Simulation summary

| crystal | space group | system | functional | remark | result |
|---|---|---|---|---|---|
| Hf₃NbMn₈ | P3m1 | hafnium-site vanadium (next to 1 Hf, 12 Mn and 3 Nb), 1 in 9 | r²SCAN | doubtful | electronic DOS in a window of about ±0.4 eV centered on the Fermi energy 0.810 states/eV per atom; DOS spin polarization near E_F -0.46 %; net μ_spin per cell 24.51 Bohr magnetons; highest spin magnetic moment among all atomic sites 3.128 Bohr magnetons |
| pyrite-type GeN₂ | - | - | HSE06 | - | computed energy band gap 4.04 eV |